compound, case, functional, remark, "core-level Cl 2p3/2 binding energy (from the vacuum level of the adsorbate-free surface, calibrated to one measured line) [eV]"
amorphous HfO₂ bearing 6.7 OH groups per square nanometer, "Cl atom (in Cl4Ta; bonded to Ta; one of 2 alike) of the adsorbed product of the step O-H* + TaCl5 → O-TaCl4* + HCl, adsorption density 0.84 nm⁻²", r²SCAN ΔSCF on r²SCAN+rVV10 geometries, "its lab check passed, but had no case like this; one small patch, and a learned potential made the glass; the product may have lower forms", 203.46